Within GGA-PBEsol, tetragonal AuReO4 (No. 88) (remark: doubtful) is found to have a static dielectric constant of 15.1.